DFT results

Within SOGGA, Li2RbPS4 (I-42m) is found to have a C13 of 17.76 GPa, a C33 of 40.62 GPa, a C44 of 11.64 GPa, a Poisson's ratio (Hill) of 0.290, a polycrystalline longitudinal sound velocity of 4.537 km s⁻¹ and a shear sound speed (polycrystalline) of 2.466 km s⁻¹.
Within HSE06 hybrid DFT, TiWGe (I4mm, no. 107) is found to have a C13 of 122.0 GPa, a C33 of 412.0 GPa, a C44 of 105.9 GPa, a Poisson's ratio (Hill) of 0.265, a polycrystalline longitudinal sound velocity of 5.695 km s⁻¹ and a shear sound speed (polycrystalline) of 3.221 km s⁻¹.
Within DFT (PBEsol), TbMn2B2 (I4/mmm, no. 139) (remark: not the ground state) is found to have a C13 of 87.21 GPa, a C33 of 202.7 GPa, a C44 of 134.3 GPa, a largest on-site spin moment of 6.034 μ_B and a Poisson's ratio (Hill) of 0.341.
ordered In0.2Al0.8P0.6As0.4 (I-4m2, no. 119) was studied in DFT-LDA, where its C13 equals 60.23 GPa, its C33 equals 115.5 GPa, its C44 equals 53.65 GPa, its Poisson's ratio (Hill) equals 0.274, its calculated Vickers hardness (empirical relation) equals 6.370 GPa and its polycrystalline longitudinal sound velocity equals 6.189 km s⁻¹.
TiRh2Ga (I4/mmm, no. 139) was studied in HSE06 hybrid DFT, where its C13 equals 175.6 GPa, its C33 equals 321.6 GPa, its C44 equals 114.4 GPa, its Poisson's ratio (Hill) equals 0.297, its polycrystalline longitudinal sound velocity equals 6.135 km s⁻¹ and its shear sound speed (polycrystalline) equals 3.297 km s⁻¹.
TaReS3Te (P3m1, no. 156) was studied in HSE06+D3(BJ), where its C13 equals 21.06 GPa, its C33 equals 102.5 GPa, its C44 equals 20.50 GPa, its largest on-site spin moment equals 0.340 μ_B and its Poisson's ratio (Hill) equals 0.332.
C5P4 (R3c, no. 161) was studied in rVV10, where its C13 equals 4.58 GPa, its C33 equals 19.15 GPa, its C44 equals 5.58 GPa and its Poisson's ratio (Hill) equals 0.310.
Within DFT (PBEsol), MgGa2SnO6 (R3, no. 146) is found to have a C13 of 105.4 GPa, a C33 of 283.5 GPa, a C44 of 74.34 GPa, a Poisson's ratio (Hill) of 0.301, a polycrystalline longitudinal sound velocity of 6.989 km s⁻¹ and a shear sound speed (polycrystalline) of 3.731 km s⁻¹.